Formula; Case; Theory; Result
helium–lutetium neutral-atom pair in isolation; lowest-energy electronic state found; scalar-relativistic r2SCAN; "excitation energy from the lowest to the next electron configuration found at 0.35 Å 0.61 eV; excitation energy from the lowest to the next electron configuration found at 0.4 Å 0.50 eV; excitation energy from the lowest to the next electron configuration found at 0.45 Å 0.27 eV; excitation energy from the lowest to the next electron configuration found at 0.5 Å 0.05 eV; excitation energy from the lowest to the next electron configuration found at 0.6 Å 0.75 eV; excitation energy from the lowest to the next electron configuration found at 0.7 Å 0.98 eV"
an isolated pair of neutral B and Cu atoms; lowest electronic state found; scalar-relativistic r2SCAN; "excitation energy from the lowest to the next electron configuration found at 0.6 Å 0.24 eV; excitation energy from the lowest to the next electron configuration found at 0.7 Å 0.47 eV; excitation energy from the lowest to the next electron configuration found at 0.8 Å 0.68 eV; excitation energy from the lowest to the next electron configuration found at 0.9 Å 0.71 eV; excitation energy from the lowest to the next electron configuration found at 1 Å 0.62 eV; excitation energy from the lowest to the next electron configuration found at 1.1 Å 0.48 eV"
aluminum–zirconium neutral-atom pair in isolation; lowest-energy electronic state found; scalar-relativistic r2SCAN; "excitation energy from the lowest to the next electron configuration found at 1.6 Å 0.13 eV; excitation energy from the lowest to the next electron configuration found at 1.8 Å 0.43 eV; excitation energy from the lowest to the next electron configuration found at 2 Å 0.04 eV; excitation energy from the lowest to the next electron configuration found at 2.2 Å 0.32 eV; excitation energy from the lowest to the next electron configuration found at 2.4 Å 0.56 eV"
an isolated pair of neutral O and Sr atoms; lowest electronic state found; scalar-relativistic r2SCAN; "excitation energy from the lowest to the next electron configuration found at 0.2 Å 0.14 eV; excitation energy from the lowest to the next electron configuration found at 0.25 Å 0.78 eV; excitation energy from the lowest to the next electron configuration found at 0.35 Å 0.40 eV; excitation energy from the lowest to the next electron configuration found at 0.4 Å 0.04 eV; excitation energy from the lowest to the next electron configuration found at 0.45 Å 0.02 eV; excitation energy from the lowest to the next electron configuration found at 0.5 Å 0.04 eV"
silver–platinum neutral-atom pair in isolation; lowest-energy electronic state found; scalar-relativistic r2SCAN; "excitation energy from the lowest to the next electron configuration found at 0.4 Å 0.59 eV; excitation energy from the lowest to the next electron configuration found at 0.45 Å 0.28 eV; excitation energy from the lowest to the next electron configuration found at 0.5 Å 0.99 eV; excitation energy from the lowest to the next electron configuration found at 0.8 Å 0.70 eV; excitation energy from the lowest to the next electron configuration found at 0.9 Å 0.11 eV; excitation energy from the lowest to the next electron configuration found at 1 Å 0.33 eV"
an isolated pair of neutral Ar and I atoms; lowest electronic state found; scalar-relativistic r2SCAN; "excitation energy from the lowest to the next electron configuration found at 1.2 Å 0.05 eV; excitation energy from the lowest to the next electron configuration found at 1.3 Å 0.77 eV; excitation energy from the lowest to the next electron configuration found at 2.8 Å 0.62 eV; excitation energy from the lowest to the next electron configuration found at 3 Å 0.37 eV; excitation energy from the lowest to the next electron configuration found at 3.25 Å 0.19 eV; excitation energy from the lowest to the next electron configuration found at 3.5 Å 0.09 eV"
helium–strontium neutral-atom pair in isolation; lowest-energy electronic state found; scalar-relativistic r2SCAN; "excitation energy from the lowest to the next electron configuration found at 0.7 Å 0.58 eV; excitation energy from the lowest to the next electron configuration found at 0.8 Å 0.82 eV; excitation energy from the lowest to the next electron configuration found at 0.9 Å 0.92 eV; excitation energy from the lowest to the next electron configuration found at 1 Å 0.93 eV; excitation energy from the lowest to the next electron configuration found at 1.1 Å 0.92 eV; excitation energy from the lowest to the next electron configuration found at 1.2 Å 0.90 eV"
argon–lutetium neutral-atom pair in isolation; lowest-energy electronic state found; scalar-relativistic r2SCAN; "excitation energy from the lowest to the next electron configuration found at 1.3 Å 0.79 eV; excitation energy from the lowest to the next electron configuration found at 1.4 Å 0.55 eV; excitation energy from the lowest to the next electron configuration found at 1.5 Å 0.38 eV; excitation energy from the lowest to the next electron configuration found at 1.6 Å 0.28 eV; excitation energy from the lowest to the next electron configuration found at 1.8 Å 0.18 eV; excitation energy from the lowest to the next electron configuration found at 2 Å 0.12 eV"
an isolated pair of neutral Li and Na atoms; lowest electronic state found; scalar-relativistic r2SCAN; "excitation energy from the lowest to the next electron configuration found at 0.05 Å 0.82 eV; excitation energy from the lowest to the next electron configuration found at 0.07 Å 0.34 eV; excitation energy from the lowest to the next electron configuration found at 0.1 Å 0.08 eV; excitation energy from the lowest to the next electron configuration found at 0.125 Å 0.11 eV; excitation energy from the lowest to the next electron configuration found at 0.15 Å 0.02 eV; excitation energy from the lowest to the next electron configuration found at 0.2 Å 0.21 eV"
silver–lanthanum neutral-atom pair in isolation; lowest-energy electronic state found; scalar-relativistic r2SCAN; "excitation energy from the lowest to the next electron configuration found at 0.4 Å 0.94 eV; excitation energy from the lowest to the next electron configuration found at 0.45 Å 0.58 eV; excitation energy from the lowest to the next electron configuration found at 0.5 Å 0.07 eV; excitation energy from the lowest to the next electron configuration found at 0.6 Å 0.41 eV; excitation energy from the lowest to the next electron configuration found at 0.7 Å 0.58 eV; excitation energy from the lowest to the next electron configuration found at 0.8 Å 0.14 eV"
calcium–cadmium neutral-atom pair in isolation; lowest-energy electronic state found; scalar-relativistic r2SCAN; "excitation energy from the lowest to the next electron configuration found at 2.8 Å 0.27 eV; excitation energy from the lowest to the next electron configuration found at 3 Å 0.48 eV; excitation energy from the lowest to the next electron configuration found at 3.25 Å 0.70 eV"
phosphorus–zirconium neutral-atom pair in isolation; lowest-energy electronic state found; scalar-relativistic r2SCAN; "excitation energy from the lowest to the next electron configuration found at 0.2 Å 0.66 eV; excitation energy from the lowest to the next electron configuration found at 0.25 Å 0.68 eV; excitation energy from the lowest to the next electron configuration found at 0.3 Å 0.69 eV; excitation energy from the lowest to the next electron configuration found at 0.35 Å 0.79 eV; excitation energy from the lowest to the next electron configuration found at 0.4 Å 0.96 eV; excitation energy from the lowest to the next electron configuration found at 0.8 Å 0.23 eV"
carbon–selenium neutral-atom pair in isolation; lowest-energy electronic state found; scalar-relativistic r2SCAN; "excitation energy from the lowest to the next electron configuration found at 0.125 Å 0.53 eV; excitation energy from the lowest to the next electron configuration found at 0.15 Å 0.21 eV; excitation energy from the lowest to the next electron configuration found at 0.2 Å 0.26 eV; excitation energy from the lowest to the next electron configuration found at 0.25 Å 0.50 eV; excitation energy from the lowest to the next electron configuration found at 0.3 Å 0.52 eV; excitation energy from the lowest to the next electron configuration found at 0.35 Å 0.09 eV"
silicon–gallium neutral-atom pair in isolation; lowest-energy electronic state found; scalar-relativistic r2SCAN; "excitation energy from the lowest to the next electron configuration found at 1.1 Å 0.37 eV; excitation energy from the lowest to the next electron configuration found at 1.2 Å 0.72 eV; excitation energy from the lowest to the next electron configuration found at 1.6 Å 0.96 eV; excitation energy from the lowest to the next electron configuration found at 1.8 Å 0.14 eV; excitation energy from the lowest to the next electron configuration found at 2 Å 0.45 eV; excitation energy from the lowest to the next electron configuration found at 2.2 Å 0.89 eV"
hydrogen–tungsten neutral-atom pair in isolation; lowest-energy electronic state found; scalar-relativistic r2SCAN; "excitation energy from the lowest to the next electron configuration found at 1.2 Å 0.83 eV; excitation energy from the lowest to the next electron configuration found at 1.3 Å 0.93 eV"
an isolated pair of neutral Si and I atoms; lowest electronic state found; scalar-relativistic r2SCAN; "excitation energy from the lowest to the next electron configuration found at 0.9 Å 0.42 eV; excitation energy from the lowest to the next electron configuration found at 1 Å 0.54 eV; excitation energy from the lowest to the next electron configuration found at 1.1 Å 0.79 eV"
sodium–iodine neutral-atom pair in isolation; lowest-energy electronic state found; scalar-relativistic r2SCAN; "excitation energy from the lowest to the next electron configuration found at 0.2 Å 0.94 eV; excitation energy from the lowest to the next electron configuration found at 0.25 Å 0.12 eV; excitation energy from the lowest to the next electron configuration found at 0.35 Å 0.94 eV; excitation energy from the lowest to the next electron configuration found at 0.4 Å 0.02 eV; excitation energy from the lowest to the next electron configuration found at 0.45 Å 0.02 eV; excitation energy from the lowest to the next electron configuration found at 0.5 Å 0.24 eV"
strontium–niobium neutral-atom pair in isolation; lowest-energy electronic state found; scalar-relativistic r2SCAN; "excitation energy from the lowest to the next electron configuration found at 1.8 Å 0.12 eV; excitation energy from the lowest to the next electron configuration found at 2 Å 0.30 eV; excitation energy from the lowest to the next electron configuration found at 2.2 Å 0.50 eV; excitation energy from the lowest to the next electron configuration found at 2.4 Å 0.34 eV; excitation energy from the lowest to the next electron configuration found at 2.6 Å 0.30 eV"
lithium–antimony neutral-atom pair in isolation; lowest-energy electronic state found; scalar-relativistic r2SCAN; "excitation energy from the lowest to the next electron configuration found at 1.3 Å 0.96 eV; excitation energy from the lowest to the next electron configuration found at 1.4 Å 0.50 eV; excitation energy from the lowest to the next electron configuration found at 1.5 Å 0.01 eV; excitation energy from the lowest to the next electron configuration found at 1.6 Å 0.45 eV; excitation energy from the lowest to the next electron configuration found at 1.8 Å 0.34 eV; excitation energy from the lowest to the next electron configuration found at 2 Å 0.12 eV"
an isolated pair of neutral Ti and Ge atoms; lowest electronic state found; scalar-relativistic r2SCAN; "excitation energy from the lowest to the next electron configuration found at 0.8 Å 0.01 eV; excitation energy from the lowest to the next electron configuration found at 0.9 Å 0.99 eV; excitation energy from the lowest to the next electron configuration found at 1 Å 0.90 eV; excitation energy from the lowest to the next electron configuration found at 1.1 Å 0.56 eV; excitation energy from the lowest to the next electron configuration found at 1.2 Å 0.19 eV; excitation energy from the lowest to the next electron configuration found at 1.3 Å 0.40 eV"
beryllium–zinc neutral-atom pair in isolation; lowest-energy electronic state found; scalar-relativistic r2SCAN; "excitation energy from the lowest to the next electron configuration found at 0.8 Å 0.62 eV; excitation energy from the lowest to the next electron configuration found at 0.9 Å 0.39 eV; excitation energy from the lowest to the next electron configuration found at 1 Å 0.19 eV; excitation energy from the lowest to the next electron configuration found at 1.1 Å 0.01 eV; excitation energy from the lowest to the next electron configuration found at 1.2 Å 0.23 eV; excitation energy from the lowest to the next electron configuration found at 1.3 Å 0.45 eV"
ruthenium–tellurium neutral-atom pair in isolation; lowest-energy electronic state found; scalar-relativistic r2SCAN; "excitation energy from the lowest to the next electron configuration found at 0.35 Å 0.01 eV; excitation energy from the lowest to the next electron configuration found at 0.45 Å 0.21 eV; excitation energy from the lowest to the next electron configuration found at 0.6 Å 0.04 eV; excitation energy from the lowest to the next electron configuration found at 0.7 Å 0.42 eV; excitation energy from the lowest to the next electron configuration found at 0.9 Å 0.50 eV; excitation energy from the lowest to the next electron configuration found at 1 Å 0.36 eV"
beryllium–mercury neutral-atom pair in isolation; lowest-energy electronic state found; scalar-relativistic r2SCAN; "excitation energy from the lowest to the next electron configuration found at 1.3 Å 0.25 eV; excitation energy from the lowest to the next electron configuration found at 1.4 Å 0.18 eV; excitation energy from the lowest to the next electron configuration found at 1.5 Å 0.08 eV; excitation energy from the lowest to the next electron configuration found at 1.6 Å 0.04 eV; excitation energy from the lowest to the next electron configuration found at 1.8 Å 0.32 eV; excitation energy from the lowest to the next electron configuration found at 2 Å 0.63 eV"
yttrium–mercury neutral-atom pair in isolation; lowest-energy electronic state found; scalar-relativistic r2SCAN; "excitation energy from the lowest to the next electron configuration found at 1.6 Å 0.46 eV; excitation energy from the lowest to the next electron configuration found at 1.8 Å 0.56 eV; excitation energy from the lowest to the next electron configuration found at 2 Å 0.47 eV; excitation energy from the lowest to the next electron configuration found at 2.2 Å 0.37 eV; excitation energy from the lowest to the next electron configuration found at 2.4 Å 0.08 eV; excitation energy from the lowest to the next electron configuration found at 2.6 Å 0.05 eV"